Computed values

ScMn$_6$Sn$_6$ in P6/mmm, neutral Sn-site vacancy, Wyckoff position 2c at (1/3, 2/3, 0), Sn-rich limit
functional: DFT (r2SCAN)
unrelaxed formation energy E$_f$: 2.04 eV

Y$_3$Mg$_3$PdGa$_2$ in P-62m, neutral Mg-site vacancy, Mg-rich conditions
functional: DFT (r2SCAN)
unrelaxed formation energy E$_f$: 2.07 eV

copper germanium sulfide in Imm2, neutral Ge-site vacancy, Ge-rich conditions
functional: DFT (r2SCAN)
unrelaxed formation energy E$_f$: 2.48 eV

tetragonal barium tungstate, neutral W-site vacancy, W-rich conditions
functional: DFT (r2SCAN)
unrelaxed formation energy E$_f$: 19.01 eV